Computed values

CoPtNi2Si4 (Pmm2) by PET-OMat-S (machine-learned potential) → Voigt–Reuss–Hill shear modulus 59.66 GPa, polycrystalline Young's modulus (Hill) 161.3 GPa, ν_H 0.351, longitudinal sound velocity v_l (polycrystalline) 5.668 km/s, transverse sound velocity v_t of the polycrystalline aggregate 2.712 km/s, elastic Debye temperature θ_D 392.5 K
PtIrRu4W2 (#1) by PET-MAD-S 1.6 (machine-learned potential) → Voigt–Reuss–Hill shear modulus 151.2 GPa, polycrystalline Young's modulus (Hill) 382.3 GPa, maximum zone-centre vibrational frequency of the computational cell 250.0 cm-1, total-energy difference E − E(ordered Amm2) -0.413 meV atom⁻¹, ν_H 0.264, longitudinal sound velocity v_l (polycrystalline) 5.284 km/s